Calculations on surface-bound CCCC on aluminum-terminated θ-CuAl2(001) with rev-vdW-DF2 yield a closest C(ads)–Al(surf) contact of 1.98 Å and a max. C-C bond length (adsorbate) of 1.39 Å.